Compound, Symmetry, Method, Isochoric specific heat at 298 K [J/(g K)]
ordered Ga0.5Al1.5O3, "P-1, no. 2", r2SCAN, 0.663